Relaxed structures from a DFT study of N on O's site near the interface of amorphous HfO2 on amorphous InGaZn4O7

They can include metastable forms and reference structures, such as a clean host or a free molecule. Learned potentials proposed many of the starting structures, and made any amorphous part.

A periodic cell (Ga11Hf40In11NO156Zn44, charge +5), relaxed in r2SCAN:
263
Lattice="11 0 0 0 11 0 0 0 26.5684" pbc="T T T"
O 4.949 8.547 0.129
O 9.849 9.775 0.105
Zn 9.914 1.109 0.321
O 10.905 7.11 0.515
O 3.124 6.509 0.576
In 1.469 2.572 0.875
Zn 7.437 6.685 0.968
O 2.223 9.78 0.996
O 6.193 5.31 1.186
Zn 4.768 2.068 1.255
N 9.678 9.615 1.335
O 5.11 0.163 1.422
O 1.478 4.548 1.478
Zn 3.432 8.35 1.488
O 10.679 1.999 1.933
O 9.387 10.675 1.922
In 7.103 0.179 1.979
Zn 4.357 5.617 1.995
Zn 3.244 10.899 2.201
Zn 10.019 7.705 2.255
O 4.853 3.548 2.414
O 2.564 1.752 2.471
O 7.552 2.053 2.616
Zn 6.801 4.062 2.634
O 8.893 4.401 2.639
O 8.04 7.331 2.703
Ga 9.263 2.663 2.947
O 4.458 7.522 2.89
Zn 1.289 5.179 3.256
Zn 6.179 8.045 3.461
O 10.921 6.52 3.619
Zn 0.872 1.801 3.663
O 3.236 5.398 3.697
O 6.918 9.902 3.669
In 3.531 3.226 3.933
O 10.185 9.122 4.002
O 3.822 10.529 4.001
In 8.816 5.769 4.2
O 1.509 3.501 4.433
Zn 5.546 0.099 4.511
O 9.932 1.907 4.54
O 6.889 4.864 4.522
O 2.144 8.308 4.48
Ga 3.547 6.979 4.636
Zn 10.159 10.954 4.722
Ga 0.361 7.913 4.785
Zn 8.322 8.974 4.855
O 4.952 2.067 4.994
O 1.182 0.284 5.08
Ga 2.618 9.977 5.207
O 5.182 7.506 5.449
Zn 6.331 3.341 5.497
O 8.17 7.231 5.666
O 9.959 5 5.869
Zn 0.971 4.734 5.959
O 8.874 10.418 6.118
Zn 9.54 3.097 6.187
Zn 6.436 6.106 6.173
O 2.379 6.115 6.263
O 5.962 10.856 6.419
Ga 1.122 1.387 6.632
O 0.061 7.903 6.584
O 7.724 2.442 6.716
Zn 4.635 1.355 6.786
Zn 5.303 8.966 6.793
Ga 7.653 0.537 6.95
O 0.438 3.049 6.95
O 5.279 4.516 6.86
O 3.261 9.407 6.867
O 2.804 1.061 7.299
In 9.412 6.593 7.366
Zn 10.303 9.586 7.45
Zn 3.637 5.264 7.536
Zn 1.945 7.655 7.604
O 10.971 0.414 7.685
O 7.56 5.545 7.934
O 6.309 8.313 8.329
In 6.525 3.677 8.439
Ga 2.652 10.465 8.445
O 5.179 2.038 8.507
O 7.675 0.292 8.744
O 10.649 5.567 8.734
O 9.359 8.4 8.726
O 1.323 9.182 8.742
Zn 0.612 3.891 8.771
O 2.579 4.153 8.889
O 3.433 6.923 8.856
Zn 3.285 2.378 9.253
Ga 0.226 0.946 9.45
Zn 4.623 8.351 9.475
O 4.189 10.253 9.544
Zn 5.749 0.555 9.61
In 6.736 6.458 9.634
O 2.047 0.804 9.779
In 7.687 9.357 9.794
O 10.711 2.612 9.9
O 5.32 4.903 9.992
In 10.901 8.942 10.329
Zn 8.278 1.393 10.417
O 7.366 3.15 10.393
O 10.091 10.882 10.369
In 3.267 5.51 10.456
Ga 10.296 5.91 10.485
O 8.437 6.118 10.877
O 6.072 8.022 10.853
O 0.59 7.116 11.002
O 6.919 0.007 11.085
O 4.06 2.12 11.055
Zn 5.586 3.365 11.356
In 3.37 0.029 11.494
O 8.932 8.863 11.492
Zn 8.434 4.271 11.655
O 10.442 4.573 11.766
Zn 10.825 2.647 11.864
O 1.623 9.832 11.87
O 2.293 4.592 12.099
O 3.735 6.906 12.069
Zn 2.104 7.983 12.079
Zn 9.351 10.65 12.217
O 9.109 1.638 12.268
Zn 2.781 2.682 12.495
Zn 8.272 7.382 12.544
O 4.711 9.774 12.537
Ga 5.172 7.991 12.567
Zn 6.376 10.792 12.929
O 5.17 4.034 13.13
Zn 0.607 5.513 13.074
O 1.028 1.826 13.164
O 6.508 7.032 13.44
O 3.747 0.991 13.455
Zn 3.562 5.2 13.532
Zn 1.048 10.841 13.549
O 8.215 4.133 13.589
O 1.387 7.253 13.705
O 6.58 1.621 13.753
Ga 8.299 2.296 13.837
O 9.562 6.694 13.85
O 10.222 10.036 13.832
Zn 6.494 5.068 14.044
Zn 10.719 8.182 14.266
O 7.173 9.602 14.263
O 3.034 3.265 14.482
Zn 4.067 10.354 14.625
Hf 4.878 2.258 14.666
O 0.035 4.364 14.685
O 4.495 8.362 14.721
O 2.096 10.001 14.996
O 9.343 1.527 15.138
Hf 1.201 2.807 15.092
Hf 9.333 5.314 15.335
O 3.17 5.924 15.301
Hf 2.545 7.85 15.345
Hf 8.752 10.369 15.335
Hf 6.514 7.874 15.5
O 7.329 5.944 15.639
O 5.305 3.857 15.927
O 4.8 0.741 16.036
O 0.627 7.943 16.09
O 8.478 8.384 16.082
O 8.311 3.797 16.246
O 0.873 1.294 16.303
O 7.574 0.485 16.548
O 10.279 10.058 16.581
O 2.006 3.53 16.876
Hf 3.588 4.785 16.921
O 5.345 6.527 16.965
O 5.879 9.081 17.02
Hf 1.317 10.371 16.996
Hf 8.853 2.063 17.163
O 9.852 6.05 17.158
O 2.862 8.777 17.19
Hf 6.699 4.702 17.355
Hf 10.085 8.076 17.369
Hf 5.876 0.041 17.657
O 10.341 3.506 18.08
Hf 4.448 7.915 18.159
O 10.179 1.023 18.35
O 7.331 2.818 18.284
O 3.022 6.175 18.276
O 2.08 0.549 18.432
Hf 1.044 2.263 18.371
O 4.958 4.229 18.423
O 0.318 9.365 18.635
O 7.75 5.824 18.791
O 8.78 8.633 18.889
O 7.512 0.177 19.006
O 4.681 9.857 18.971
O 5.146 1.45 19.198
Hf 9.662 5.075 19.166
O 2.341 3.678 19.365
O 0.417 6.809 19.417
Hf 9.412 10.572 19.529
O 5.687 7.371 19.737
Hf 4.258 3.186 19.995
Hf 1.976 5.607 20.003
Hf 7.716 7.538 20.147
Hf 7.238 1.925 20.203
Hf 1.169 8.687 20.312
O 8.639 3.631 20.401
O 0.631 2.015 20.485
O 2.901 7.549 20.491
Hf 4.379 10.909 20.588
O 8.991 1.069 20.837
O 10.971 4.606 20.753
O 9.12 6.413 20.938
O 0 10.344 21.027
O 5.965 3.326 21.083
O 3.717 5.011 21.144
O 2.469 10.152 21.053
O 3.417 1.636 21.221
O 8.484 9.514 21.302
O 6.199 0.471 21.389
Hf 10.013 2.684 21.514
Hf 4.782 7.339 21.561
Hf 1.608 0.834 21.771
O 4.824 9.363 21.887
O 6.83 7.945 22.038
O 0.28 8.062 22.094
O 1.497 5.845 22.289
Hf 10.345 5.778 22.386
O 5.944 5.857 22.518
Hf 6.735 9.975 22.581
O 7.964 2.439 22.729
Hf 9.943 9.891 22.727
O 10.848 1.131 22.944
Hf 6.662 4.041 22.866
O 2.087 3.081 23.116
Hf 3.148 4.748 23.078
O 10.455 3.819 23.217
O 3.679 7.028 23.258
O 8.447 5.446 23.459
Hf 1.653 7.537 23.536
O 4.767 3.533 23.563
O 9.005 8.179 23.636
O 8.373 10.807 23.633
O 2.224 0.626 23.84
Hf 7.193 7.055 23.925
O 5.799 0.596 24.154
O 6.185 8.9 24.388
O 0.283 9.359 24.445
Hf 7.69 1.493 24.537
Hf 3.893 1.893 24.526
Hf 0.619 2.41 24.454
O 0.09 6.554 24.46
O 2.501 5.723 24.84
O 7.287 3.547 24.911
Zn 9.231 4.112 24.88
O 2.663 8.548 24.992
O 5.758 6.074 25.108
O 9.499 1.994 25.271
Hf 9.969 7.957 25.4
Hf 4.124 7.142 25.459
O 2.415 2.789 25.601
Hf 1.926 10.363 25.59
O 3.774 0.155 25.738
O 0.068 4.045 25.781
Hf 5.585 10.287 25.85
O 8.186 7.206 25.893
O 0.729 0.938 26.139
O 5.033 2.599 26.06
Zn 5.935 4.315 26.088
O 7.341 0.192 26.421
Hf 1.167 5.643 26.425

A periodic cell (Ga11Hf40In11NO156Zn44, charge +5), relaxed in r2SCAN:
263
Lattice="11 0 0 0 11 0 0 0 26.5684" pbc="T T T"
O 4.917 8.58 0.129
Zn 10.011 1.618 0.392
O 10.91 7.118 0.55
O 3.118 6.544 0.563
O 9.028 9.204 0.572
In 1.7 2.583 0.896
N 9.932 10.012 0.897
Zn 7.481 6.619 0.97
O 2.239 9.808 1.035
O 6.166 5.308 1.182
Zn 5.022 2.022 1.275
O 5.22 0.114 1.437
O 1.565 4.562 1.463
Zn 3.424 8.354 1.505
O 9.533 10.893 1.698
In 7.275 0.043 1.9
O 10.795 2.253 2.001
Zn 4.355 5.629 1.973
Zn 3.34 10.901 2.204
Zn 10.041 7.603 2.257
O 4.904 3.501 2.421
O 2.614 1.72 2.541
O 7.609 1.976 2.524
Zn 6.804 4.076 2.644
O 8.843 4.391 2.656
O 8.077 7.284 2.694
O 4.473 7.52 2.888
Ga 9.257 2.664 2.99
Zn 1.339 5.137 3.258
Zn 6.198 8.032 3.444
O 10.957 6.457 3.644
O 6.977 9.863 3.646
Zn 0.899 1.818 3.673
O 3.289 5.374 3.69
In 3.59 3.203 3.949
O 10.199 9.087 3.861
O 3.885 10.5 4.01
In 8.829 5.745 4.228
Zn 5.622 0.092 4.468
O 9.946 1.876 4.548
O 1.568 3.493 4.463
O 6.896 4.854 4.549
O 2.169 8.299 4.458
Ga 3.573 6.964 4.63
Ga 0.383 7.91 4.737
Zn 10.2 10.914 4.679
Zn 8.354 8.946 4.828
O 5.009 2.036 4.996
O 1.197 0.252 5.07
Ga 2.655 9.964 5.194
O 5.206 7.485 5.446
Zn 6.364 3.322 5.519
O 8.197 7.222 5.667
O 9.973 4.974 5.886
Zn 0.989 4.726 5.963
O 8.923 10.388 6.082
Zn 9.567 3.07 6.215
Zn 6.445 6.089 6.186
O 2.401 6.112 6.253
O 6.009 10.826 6.393
O 0.069 7.914 6.534
Ga 1.142 1.367 6.621
O 7.756 2.412 6.721
Zn 4.671 1.308 6.777
Zn 5.333 8.951 6.778
Ga 7.698 0.503 6.933
O 5.288 4.491 6.869
O 3.284 9.382 6.858
O 0.465 3.032 6.952
O 2.829 1.032 7.271
In 9.432 6.589 7.364
Zn 10.341 9.576 7.441
Zn 3.649 5.255 7.537
Zn 1.973 7.657 7.576
O 10.978 0.414 7.678
O 7.572 5.531 7.931
O 6.327 8.298 8.323
In 6.531 3.662 8.448
Ga 2.669 10.452 8.432
O 5.194 2.012 8.501
O 7.701 0.266 8.73
O 10.666 5.56 8.731
O 9.385 8.391 8.715
O 1.331 9.174 8.717
Zn 0.628 3.883 8.771
O 2.593 4.143 8.888
O 3.447 6.912 8.851
Zn 3.306 2.369 9.244
Ga 0.239 0.943 9.443
Zn 4.638 8.339 9.466
O 4.202 10.24 9.537
Zn 5.77 0.531 9.6
In 6.745 6.444 9.632
O 2.062 0.796 9.758
In 7.706 9.339 9.786
O 10.72 2.607 9.899
O 5.328 4.891 9.995
In 10.92 8.939 10.323
Zn 8.292 1.381 10.412
O 7.374 3.137 10.395
O 10.109 10.877 10.368
In 3.273 5.504 10.455
Ga 10.307 5.905 10.482
O 6.083 8.011 10.847
O 8.447 6.112 10.873
O 0.604 7.111 10.994
O 4.061 2.117 11.055
O 6.936 10.995 11.077
Zn 5.593 3.354 11.363
In 3.379 0.026 11.487
O 8.947 8.852 11.484
Zn 8.441 4.267 11.656
O 10.449 4.57 11.766
Zn 10.826 2.641 11.863
O 1.631 9.831 11.861
O 2.295 4.591 12.099
O 3.741 6.904 12.066
Zn 2.111 7.981 12.078
Zn 9.354 10.642 12.213
O 9.112 1.632 12.268
Zn 2.779 2.679 12.494
Zn 8.278 7.377 12.542
O 4.721 9.772 12.528
Ga 5.179 7.989 12.559
Zn 6.383 10.791 12.926
O 5.171 4.033 13.131
Zn 0.604 5.513 13.081
O 1.027 1.823 13.164
O 6.512 7.034 13.438
O 3.748 0.985 13.452
Zn 3.563 5.199 13.532
Zn 1.047 10.837 13.546
O 8.213 4.13 13.588
O 6.577 1.621 13.748
O 1.383 7.259 13.701
Ga 8.299 2.293 13.836
O 10.221 10.033 13.829
O 9.559 6.691 13.855
Zn 6.496 5.07 14.041
Zn 10.714 8.18 14.277
O 7.18 9.602 14.262
O 3.029 3.26 14.482
Zn 4.063 10.354 14.626
Hf 4.875 2.258 14.666
O 0.028 4.366 14.69
O 4.492 8.367 14.722
O 2.087 10.001 14.997
O 9.338 1.527 15.143
Hf 1.195 2.808 15.094
O 3.162 5.927 15.294
Hf 2.535 7.854 15.345
Hf 8.757 10.367 15.341
Hf 9.33 5.319 15.35
Hf 6.512 7.88 15.501
O 7.323 5.948 15.64
O 5.293 3.859 15.927
O 4.796 0.743 16.036
O 0.622 7.909 16.097
O 8.477 8.387 16.094
O 8.3 3.801 16.247
O 0.871 1.3 16.308
O 7.571 0.478 16.552
O 10.298 10.047 16.569
O 1.99 3.54 16.876
Hf 3.573 4.794 16.92
O 5.331 6.531 16.96
O 5.875 9.085 17.022
Hf 1.322 10.384 17.01
Hf 8.838 2.064 17.168
O 9.838 6.056 17.177
O 2.854 8.792 17.186
Hf 6.68 4.704 17.352
Hf 10.089 8.084 17.385
Hf 5.869 0.045 17.662
O 10.319 3.506 18.083
Hf 4.437 7.924 18.153
O 10.166 1.018 18.347
O 7.312 2.821 18.283
O 3.004 6.188 18.273
O 2.079 0.57 18.441
Hf 1.026 2.275 18.377
O 4.937 4.236 18.42
O 0.315 9.389 18.654
O 7.721 5.832 18.792
O 8.77 8.651 18.895
O 7.497 0.185 19.013
O 4.667 9.865 18.969
O 5.125 1.457 19.196
Hf 9.627 5.073 19.17
O 2.316 3.693 19.367
O 0.406 6.848 19.446
Hf 9.401 10.583 19.551
O 5.662 7.376 19.732
Hf 4.231 3.191 19.99
Hf 1.956 5.627 20.003
Hf 7.694 7.553 20.141
Hf 7.213 1.929 20.208
Hf 1.144 8.71 20.345
O 8.612 3.646 20.4
O 0.605 2.023 20.49
O 2.875 7.567 20.499
Hf 4.354 10.918 20.586
O 10.945 4.619 20.749
O 8.972 1.088 20.837
O 9.114 6.442 20.917
O 5.938 3.339 21.068
O 3.691 5.023 21.147
O 2.444 10.179 21.064
O 10.97 10.36 21.065
O 3.402 1.649 21.23
O 8.467 9.528 21.324
O 6.177 0.472 21.386
Hf 9.986 2.699 21.523
Hf 4.755 7.347 21.555
Hf 1.587 0.863 21.79
O 4.8 9.369 21.881
O 6.806 7.942 22.026
O 0.264 8.116 22.166
O 1.472 5.86 22.284
Hf 10.32 5.793 22.375
O 5.893 5.861 22.528
Hf 6.709 9.97 22.578
O 7.939 2.455 22.717
Hf 6.645 4.045 22.845
Hf 9.908 9.923 22.779
O 10.824 1.166 22.959
O 2.047 3.101 23.073
Hf 3.137 4.753 23.082
O 10.434 3.852 23.217
O 3.652 7.052 23.258
O 8.404 5.45 23.381
O 4.745 3.53 23.558
Hf 1.636 7.517 23.555
O 8.319 10.845 23.62
O 8.937 8.218 23.683
O 2.185 0.656 23.877
Hf 7.146 7.036 23.923
O 5.73 0.612 24.135
O 6.146 8.895 24.394
Hf 3.887 1.888 24.525
Hf 0.613 2.462 24.452
O 0.04 6.584 24.477
Hf 7.643 1.505 24.56
O 0.105 9.476 24.637
O 2.454 5.765 24.827
O 7.262 3.577 24.899
Zn 9.19 4.171 24.856
O 2.594 8.604 24.978
O 5.685 6.083 25.104
O 9.473 2.031 25.246
Hf 9.891 7.95 25.44
Hf 4.096 7.2 25.45
O 2.43 2.903 25.552
Hf 1.85 10.396 25.666
O 3.725 0.196 25.793
O 0.017 4.081 25.787
O 8.188 6.958 25.829
Hf 5.54 10.318 25.844
O 5.032 2.593 26.069
Zn 5.893 4.334 26.069
O 0.756 1.063 26.194
O 7.296 0.254 26.329
Hf 1.15 5.643 26.426

A periodic cell (Ga11Hf40In11NO156Zn44, charge +5), relaxed in HSE06:
263
Lattice="11 0 0 0 11 0 0 0 26.5684" pbc="T T T"
O 4.948 8.56 0.112
O 9.851 9.761 0.116
Zn 9.916 1.11 0.308
O 10.91 7.101 0.506
O 3.132 6.512 0.56
In 1.453 2.577 0.874
Zn 7.453 6.663 0.963
O 2.235 9.793 0.988
Zn 4.769 2.09 1.234
O 6.198 5.299 1.179
N 9.681 9.611 1.331
O 5.109 0.184 1.414
O 1.478 4.551 1.463
Zn 3.435 8.347 1.469
O 10.671 2.006 1.921
O 9.393 10.653 1.917
In 7.093 0.184 1.969
Zn 4.361 5.622 1.992
Zn 3.242 10.923 2.198
Zn 10.026 7.678 2.257
O 4.848 3.551 2.416
O 2.55 1.769 2.464
O 7.559 2.043 2.602
Zn 6.8 4.063 2.642
O 8.892 4.399 2.659
O 8.045 7.32 2.701
Ga 9.26 2.66 2.937
O 4.455 7.527 2.887
Zn 1.3 5.183 3.24
Zn 6.179 8.05 3.446
O 10.925 6.515 3.632
O 6.912 9.909 3.65
Zn 0.87 1.821 3.668
O 3.242 5.403 3.7
In 3.528 3.233 3.921
O 10.192 9.122 4.011
O 3.807 10.532 4.002
In 8.811 5.762 4.211
O 1.521 3.514 4.429
Zn 5.531 0.096 4.511
O 9.935 1.91 4.525
O 6.894 4.854 4.533
O 2.141 8.305 4.504
Ga 3.55 6.985 4.631
Zn 10.165 10.957 4.732
Ga 0.358 7.909 4.793
Zn 8.333 8.973 4.846
O 4.929 2.085 5.001
O 1.183 0.291 5.089
Ga 2.613 9.979 5.212
Zn 6.32 3.344 5.521
O 5.175 7.506 5.451
O 8.174 7.226 5.663
O 9.95 4.997 5.874
Zn 0.965 4.725 5.959
O 8.863 10.427 6.112
Zn 9.539 3.09 6.183
Zn 6.433 6.104 6.17
O 2.373 6.107 6.272
O 5.955 10.861 6.413
Ga 1.123 1.376 6.648
O 0.045 7.897 6.586
O 7.722 2.434 6.721
Zn 4.624 1.359 6.788
Zn 5.295 8.964 6.802
O 5.286 4.524 6.883
O 3.254 9.415 6.87
Ga 7.641 0.536 6.952
O 0.438 3.037 6.951
O 2.799 1.051 7.309
In 9.407 6.581 7.366
Zn 10.273 9.58 7.439
Zn 3.628 5.263 7.552
Zn 1.942 7.648 7.609
O 10.981 0.395 7.695
O 7.559 5.545 7.953
O 6.296 8.312 8.344
O 5.184 2.043 8.508
In 6.514 3.685 8.455
Ga 2.646 10.456 8.457
O 7.666 0.273 8.741
O 10.634 5.562 8.741
O 9.339 8.395 8.72
Zn 0.606 3.886 8.777
O 1.328 9.168 8.756
O 2.579 4.148 8.91
O 3.428 6.911 8.876
Zn 3.285 2.367 9.263
Ga 0.234 0.929 9.457
Zn 4.617 8.342 9.495
Zn 5.741 0.541 9.596
In 6.738 6.453 9.642
O 4.182 10.246 9.553
O 2.05 0.792 9.782
In 7.672 9.351 9.797
O 10.728 2.593 9.906
O 5.325 4.906 10.002
In 10.871 8.927 10.295
Zn 8.259 1.386 10.425
O 7.357 3.147 10.392
O 10.104 10.865 10.373
In 3.281 5.502 10.465
Ga 10.282 5.908 10.488
O 8.428 6.109 10.881
O 6.076 8.004 10.856
O 0.55 7.133 11.01
O 6.915 0 11.077
O 4.054 2.103 11.065
Zn 5.576 3.353 11.362
In 3.376 0.02 11.506
O 8.916 8.857 11.476
Zn 8.437 4.265 11.657
O 10.443 4.57 11.759
Zn 10.819 2.639 11.869
O 1.643 9.849 11.889
O 2.303 4.598 12.101
O 3.725 6.922 12.051
Zn 2.08 7.986 12.074
Zn 9.359 10.634 12.211
O 9.104 1.632 12.267
Zn 2.783 2.682 12.507
Zn 8.266 7.378 12.544
O 4.715 9.767 12.535
Ga 5.165 7.987 12.563
Zn 6.366 10.795 12.926
O 5.169 4.033 13.136
Zn 0.595 5.513 13.081
O 1.031 1.836 13.178
O 6.495 7.036 13.448
O 3.764 0.986 13.461
Zn 3.557 5.196 13.54
O 8.21 4.126 13.591
Zn 1.048 10.84 13.556
O 1.387 7.256 13.709
O 6.578 1.622 13.754
Ga 8.294 2.292 13.833
O 10.214 10.036 13.835
O 9.556 6.691 13.855
Zn 6.497 5.064 14.055
Zn 10.716 8.179 14.271
O 7.174 9.609 14.268
O 3.038 3.258 14.492
Zn 4.06 10.359 14.648
Hf 4.881 2.259 14.669
O 0.03 4.365 14.693
O 4.485 8.367 14.731
O 2.092 10.006 15.014
O 9.323 1.527 15.14
Hf 1.203 2.816 15.104
Hf 9.329 5.318 15.346
O 3.163 5.929 15.306
Hf 8.749 10.373 15.341
Hf 2.539 7.854 15.351
Hf 6.511 7.882 15.496
O 7.331 5.952 15.647
O 5.31 3.867 15.925
O 4.81 0.749 16.043
O 0.621 7.952 16.092
O 8.478 8.39 16.079
O 0.863 1.306 16.31
O 8.308 3.807 16.256
O 7.579 0.483 16.562
O 10.275 10.062 16.584
O 2.011 3.533 16.878
Hf 3.594 4.79 16.921
O 5.342 6.524 16.967
O 5.877 9.081 17.02
Hf 1.308 10.375 17
Hf 8.856 2.068 17.163
O 9.853 6.058 17.168
O 2.858 8.773 17.196
Hf 6.696 4.703 17.356
Hf 10.078 8.085 17.365
Hf 5.881 0.041 17.662
O 10.34 3.503 18.072
Hf 4.452 7.92 18.156
O 7.333 2.815 18.282
O 3.031 6.177 18.277
O 2.071 0.553 18.427
O 10.172 1.027 18.355
Hf 1.042 2.267 18.37
O 4.957 4.22 18.418
O 0.312 9.365 18.636
O 7.749 5.823 18.795
O 8.781 8.636 18.89
O 7.509 0.173 19.015
O 4.685 9.859 18.97
O 5.15 1.447 19.202
Hf 9.649 5.06 19.17
O 2.347 3.68 19.361
O 0.446 6.825 19.445
Hf 9.412 10.574 19.532
O 5.694 7.379 19.736
Hf 4.257 3.183 19.992
Hf 1.992 5.613 19.999
Hf 7.722 7.537 20.144
Hf 7.237 1.919 20.2
Hf 1.175 8.685 20.308
O 8.642 3.625 20.395
O 0.635 2.014 20.484
O 2.913 7.551 20.494
Hf 4.385 10.909 20.588
O 10.969 4.604 20.744
O 8.991 1.068 20.835
O 9.131 6.41 20.922
O 0.005 10.338 21.03
O 5.968 3.324 21.075
O 3.721 5.005 21.137
O 2.476 10.151 21.055
O 3.417 1.631 21.215
O 8.493 9.513 21.303
O 6.199 0.471 21.391
Hf 10.016 2.677 21.511
Hf 4.792 7.35 21.557
Hf 1.61 0.828 21.762
O 4.837 9.366 21.885
O 6.838 7.945 22.033
O 0.292 8.066 22.098
O 1.505 5.845 22.284
Hf 10.358 5.773 22.369
O 5.945 5.863 22.52
Hf 6.743 9.976 22.578
O 7.968 2.444 22.719
Hf 9.947 9.882 22.726
O 10.858 1.143 22.933
Hf 6.668 4.046 22.85
O 2.12 3.09 23.147
Hf 3.167 4.765 23.071
O 10.467 3.82 23.203
O 3.683 7.031 23.25
O 8.454 5.451 23.437
Hf 1.658 7.536 23.532
O 4.775 3.543 23.557
O 9.007 8.187 23.64
O 8.381 10.809 23.625
O 2.214 0.637 23.837
Hf 7.201 7.056 23.922
O 5.815 0.597 24.151
O 6.195 8.904 24.38
O 0.286 9.354 24.449
Hf 7.698 1.498 24.519
Hf 3.883 1.912 24.522
Hf 0.631 2.409 24.451
O 0.096 6.555 24.454
O 2.508 5.739 24.83
O 7.295 3.551 24.889
Zn 9.239 4.109 24.856
O 2.667 8.556 24.978
O 5.76 6.089 25.103
O 9.502 2 25.261
Hf 4.128 7.155 25.448
Hf 9.976 7.95 25.395
O 2.416 2.782 25.62
Hf 1.934 10.37 25.585
O 3.78 0.162 25.712
O 0.077 4.046 25.768
Hf 5.591 10.298 25.837
O 8.2 7.187 25.884
O 5.036 2.61 26.042
O 0.73 0.94 26.132
Zn 5.945 4.322 26.068
O 7.344 0.189 26.425
Hf 1.174 5.639 26.409
